Calculated properties

the La-Pd-Pt-Al compound La$_2$Pd$_4$Pt$_2$Al in No. 12 was studied in HSE06, where its average DOS within approximately ±0.2 eV of the Fermi level equals 0.274 states/eV per atom. Within optB88-vdW, chromium zinc nitride (Cr$_2$ZnN) in No. 194 (remark: without LO-TO splitting) is found to have a highest optical phonon frequency at Γ of 632 1/cm. Within SevenNet-l3i5 (machine-learned potential), Lu3As2Se in P-3m1 is found to have a V/N of 23 A^3/atom. the Sc-Pt-Cd compound ScPt$_2$Cd in No. 123 was studied in PBEsol, where its average DOS within approximately ±0.2 eV of the Fermi level equals 0.280 states/eV per atom and its ⟨v$_F$⟩ equals 7.662 10⁵ m/s. infinite-layer LaNiO$_2$ (+2.4% uniaxial deformation along [001]) was studied in HISS, where its average DOS within approximately ±0.2 eV of the Fermi level equals 0.048 states/eV per atom, its spin polarization near the Fermi level equals 72.68 %, its largest on-site spin moment equals 1.003 μB, its strain energy equals 6.063 meV per atom and its uniaxial tensile stress (negative in compression) equals 6.049 GPa. Within Tersoff (force field), Ge$_3$Si in No. 11 ((001)-plane biaxial strain: +2%, cell clamped out of plane) is found to have a lowest Γ-point phonon frequency excluding acoustic modes (imaginary reported as negative) of 106.8 1/cm. Within PBEsol, LiAuH$_2$S$_2$ in No. 6 (under 3 GPa pressure) is found to have a calculated direct band gap of 0.682 eV. Ta$_4$SnC$_2$As in No. 187 ((0001) biaxial strain, ε = +2.4%) was studied in HSE12s, where its average DOS within approximately ±0.2 eV of the Fermi level equals 0.268 states/eV per atom, its strain energy equals 16.40 meV per atom and its half-trace of the in-plane stress tensor (compression negative) equals 7.431 GPa.